step (CH₃)₃CNH₂* → CH₃C(CH₂)(CH₃)NH₂* + H* on DMBD-precovered Ru(0001) (1.3 DMBD/nm²), 1.59 nm² cell, dmbd: 2,3-dimethylbutadiene
functional: rev-vdW-DF2
transition-state C–H bond length for the bond being broken: 1.54 angstrom
abs(ν_imag) at the TS, rigid slab: 991 1/cm
net adsorbate charge at the transition state from Bader analysis: -0.09 e
ΔZPE‡ (forward): -0.16 eV